Simulation summary

* Sc2Se3 (P-31m): r2SCAN+rVV10 magnetic moment 0.00 μB/atom
* Ag₃As₂ (P1̄, #2): r2SCAN+rVV10 magnetic moment 0.00 μB/atom